{"formula": "CH3C(C)CH adsorbed on Si-terminated Mo5Si3(110)", "xc": "rev-vdW-DF2", "shortest adsorbate-to-substrate C–Si bond distance [Å]": 1.87, "shortest adsorbate-to-substrate C–Mo bond distance [Å]": 2.11, "d_max(C-C) within the adsorbate [Å]": 1.51, "C-H bond length of the adsorbed species [Å]": 1.10}
{"formula": "CHCHCHCHC* on Si-terminated PtSi(011) (setting with b < a < c)", "xc": "rev-vdW-DF2", "remark": "the surface itself rearranges", "shortest adsorbate-to-substrate C–Si bond distance [Å]": 1.81, "d_max(C-C) within the adsorbate [Å]": 1.42, "longest C–H bond in the adsorbed species [Å]": 1.10}
{"formula": "CH₂OH* on Si-terminated NiSi₂(111)", "xc": "rev-vdW-DF2", "shortest adsorbate-to-substrate C–Si bond distance [Å]": 1.93, "longest C–H bond in the adsorbed species [Å]": 1.11, "C-O bond length of the adsorbed species [Å]": 1.42, "O-H bond length of the adsorbed species [Å]": 0.98}
{"formula": "CH₂OH* on Si-terminated Mo₃Si(110)", "xc": "rev-vdW-DF2", "shortest adsorbate-to-substrate C–Si bond distance [Å]": 1.94, "shortest adsorbate-to-substrate O–Mo bond distance [Å]": 2.34, "C-H bond length of the adsorbed species [Å]": 1.10, "C-O bond length of the adsorbed species [Å]": 1.47, "O-H bond length of the adsorbed species [Å]": 0.98}
{"formula": "CH2C adsorbed on Ni/Si-terminated NiSi(111) precovered with 13.0 Si per nm²", "case": "1.16 nm² cell", "xc": "rev-vdW-DF2", "shortest adsorbate-to-substrate C–Si bond distance [Å]": 1.82, "C-C bond length of the adsorbed species [Å]": 1.49, "C-H bond length of the adsorbed species [Å]": 1.10}
{"formula": "CH3C(CH)NCCH adsorbed on Co/Si-terminated CoSi(100)", "xc": "rev-vdW-DF2", "shortest adsorbate-to-substrate C–Si bond distance [Å]": 1.88, "shortest adsorbate-to-substrate C–Co bond distance [Å]": 1.90, "d_max(C-C) within the adsorbate [Å]": 1.51, "longest C–N bond in the adsorbed species [Å]": 1.32}
{"formula": "CH₃NCH adsorbed on C49 TiSi₂(021) with Si termination (a < c < b setting)", "xc": "rev-vdW-DF2", "shortest adsorbate-to-substrate C–Si bond distance [Å]": 1.87, "shortest adsorbate-to-substrate N–Ti bond distance [Å]": 2.19, "longest C–H bond in the adsorbed species [Å]": 1.11, "longest C–N bond in the adsorbed species [Å]": 1.46}
{"formula": "C2 adsorbed on Si-terminated TiSi(210) (axes b < c < a)", "xc": "rev-vdW-DF2", "shortest adsorbate-to-substrate C–Si bond distance [Å]": 2.01, "shortest adsorbate-to-substrate C–Ti bond distance [Å]": 2.05, "C-C bond length of the adsorbed species [Å]": 1.33}
{"formula": "CHNH₂ adsorbed on the Si-terminated HfSi(210) surface (b < c < a)", "xc": "rev-vdW-DF2", "shortest adsorbate-to-substrate C–Si bond distance [Å]": 1.90, "shortest adsorbate-to-substrate C–Hf bond distance [Å]": 2.40, "shortest adsorbate-to-substrate N–Hf bond distance [Å]": 2.27, "C-H bond length of the adsorbed species [Å]": 1.11, "C-N bond length of the adsorbed species [Å]": 1.47, "N-H bond length of the adsorbed species [Å]": 1.02}
{"formula": "cyclo[CH2CH2CH2CH2CH2CH] adsorbed on Si-terminated tetragonal MoSi2(112)", "xc": "rev-vdW-DF2", "shortest adsorbate-to-substrate C–Si bond distance [Å]": 1.94, "d_max(C-C) within the adsorbate [Å]": 1.54}
{"formula": "CH₂C(CH₂)C(CH)CH adsorbate on Ru/Si-terminated RuSi(110) in the CsCl structure", "xc": "rev-vdW-DF2", "remark": "the surface itself rearranges", "shortest adsorbate-to-substrate C–Si bond distance [Å]": 1.86, "shortest adsorbate-to-substrate C–Ru bond distance [Å]": 2.13, "d_max(C-C) within the adsorbate [Å]": 1.51}
{"formula": "adsorbed CHCC on Si-terminated CoSi₂(111) carrying 8.1 pre-adsorbed O per nm²", "case": "1.12 nm² surface supercell", "xc": "rev-vdW-DF2", "remark": "the surface itself rearranges; the layer rearranges into a lower form than its reference; an adsorbed state may be short-lived; the layer has a lower arrangement that the search missed; the search may have missed a lower arrangement of the layer; may include a further rebuilding of the surface", "shortest adsorbate-to-substrate C–Si bond distance [Å]": 1.85, "shortest adsorbate-to-substrate C–Co bond distance [Å]": 2.03, "d_max(C-C) within the adsorbate [Å]": 1.35, "C-H bond length of the adsorbed species [Å]": 1.09}
{"formula": "CH₂NH₂ adspecies on the Si termination of tetragonal WSi₂(112)", "xc": "rev-vdW-DF2", "shortest adsorbate-to-substrate C–Si bond distance [Å]": 1.96, "shortest adsorbate-to-substrate N–Si bond distance [Å]": 2.11, "C-H bond length of the adsorbed species [Å]": 1.10, "C-N bond length of the adsorbed species [Å]": 1.49, "N-H bond length of the adsorbed species [Å]": 1.03}
{"formula": "CH₃CHCH* on the Si-terminated RhSi(011) surface (MnP structure type, axes b < a < c)", "xc": "rev-vdW-DF2", "shortest adsorbate-to-substrate C–Si bond distance [Å]": 1.86, "C-H bond length of the adsorbed species [Å]": 1.10, "d_max(C-C) within the adsorbate [Å]": 1.49}
{"formula": "C2H5 adsorbed on Si-terminated ZrSi2(021) (axes c < a < b)", "xc": "rev-vdW-DF2", "shortest adsorbate-to-substrate C–Si bond distance [Å]": 1.94, "shortest adsorbate-to-substrate C–Zr bond distance [Å]": 2.84, "shortest adsorbate-to-substrate H–Zr bond distance [Å]": 2.26, "longest C–H bond in the adsorbed species [Å]": 1.13, "C-C bond length of the adsorbed species [Å]": 1.53}
{"formula": "CH₂NH₂* on Si-terminated TaSi₂(10-12)", "xc": "rev-vdW-DF2", "shortest adsorbate-to-substrate C–Si bond distance [Å]": 1.92, "shortest adsorbate-to-substrate N–Ta bond distance [Å]": 2.34, "C-H bond length of the adsorbed species [Å]": 1.10, "C-N bond length of the adsorbed species [Å]": 1.49, "N-H bond length of the adsorbed species [Å]": 1.03}
{"formula": "CH3CH2C adsorbed on Sc/Si-terminated ScSi(010) (axes c < a < b)", "xc": "rev-vdW-DF2", "remark": "the program warned about an electronic state", "shortest adsorbate-to-substrate C–Si bond distance [Å]": 2.02, "shortest adsorbate-to-substrate C–Sc bond distance [Å]": 2.22, "shortest adsorbate-to-substrate H–Sc bond distance [Å]": 2.19, "d_max(C-C) within the adsorbate [Å]": 1.53, "longest C–H bond in the adsorbed species [Å]": 1.15}
{"formula": "CH₂ adsorbed on Si(111)-(1×1)-H with monolayer H termination of the top Si atoms", "case": "coverage 0.87 per nm², reacted: CH3 (with H from the surface, on Si)", "xc": "r²SCAN+rVV10", "shortest C(adsorbate)-Si(surface) bond length [Å]": 1.89, "shortest C(adsorbate)-H(surface) bond length [Å]": 1.09}
{"formula": "CCC* on Si-terminated IrSi(011) (setting with b < a < c)", "xc": "rev-vdW-DF2", "shortest adsorbate-to-substrate C–Si bond distance [Å]": 1.86, "shortest adsorbate-to-substrate C–Ir bond distance [Å]": 2.16, "d_max(C-C) within the adsorbate [Å]": 1.36}
{"formula": "1,3-dimethylimidazol-2-ylidene adsorbed on dried amorphous SiO2, with strained, exposed Si and 1.4 free OH per nm²", "case": "molecularly adsorbed at 0.69 per nm²", "xc": "r²SCAN+rVV10", "remark": "one small patch, and a learned potential made the glass; the surface is metastable, as it has a lower form", "shortest C(adsorbate)-Si(surface) bond length [Å]": 1.91, "largest change in C-N bond length on adsorption [Å]": -0.017}
{"formula": "CH₂N(CH₂)CHC on Ni-terminated δ-Ni₂Si(100), axes b < a < c", "xc": "rev-vdW-DF2", "shortest adsorbate-to-substrate C–Si bond distance [Å]": 1.79, "shortest adsorbate-to-substrate C–Ni bond distance [Å]": 1.92, "C-C bond length of the adsorbed species [Å]": 1.36, "longest C–N bond in the adsorbed species [Å]": 1.42}